Simulation summary

transition-state theory on rev-vdW-DF2//r²SCAN+rVV10 predicts that the reaction [C4H12NSi]* + Ru(acac)2(CO)2 → [C4H12NSi]Ru(acac)2(CO)* + CO (Ru(acac)2(CO)2 = bis(acetylacetonato)dicarbonylruthenium) at a full inhibitor layer of bis(dimethylamino)dimethylsilane (bound by SiMe2(NMe2)2 + H* → SiC4H12N* + C2H7N; 2.1 per nm²) on amorphous SiO2 with 4.1×10¹⁴ OH/cm² (1.45 nm² slab cell, gas phase at 10 Pa) (remark: not checked against measurements; one patch of a glass that a learned potential made; the slab has a lower form; with estimated vibrations) has an Arrhenius parameter E_a for the rate constant from the adsorbed state at 250 °C of 2.26 eV, a log10 of the first-order rate constant for reaction of the adsorbed species, in s⁻¹, at 250 °C of -10.8, a log10(k_−1/s⁻¹) for the reverse step at 250 °C of 0.7 and a log10 of the reactive sticking probability at 250 °C of -23.4.